Computed values

Q: What does PET-MAD-S 1.6 (machine-learned potential) give for Al1 As2 In3 N2 in Pmm2?
A: The volume is 19.8 Å³/atom.

Q: What does LAK give for Pb4 S2 Se3 Sn1 in R-3m?
A: The theoretical smallest direct gap is 0.725 eV.